the MgLaIrGe₂ (100) surface (space group I4̄m2, No. 119) (6.2-Å-thick slab) was studied in r²SCAN, where its mean nearest-neighbor separation equals 2.643 Å, its film thickness t from the outermost nuclear positions equals 4.881 Å and its smallest interatomic separation equals 2.460 Å.

the Tl₂HfSe₃ (010) surface (space group P2₁/m, No. 11) (5.9-Å-thick slab) was studied in HSE06, where its mean nearest-neighbor separation equals 2.662 Å, its film thickness t from the outermost nuclear positions equals 7.286 Å and its smallest interatomic separation equals 2.424 Å.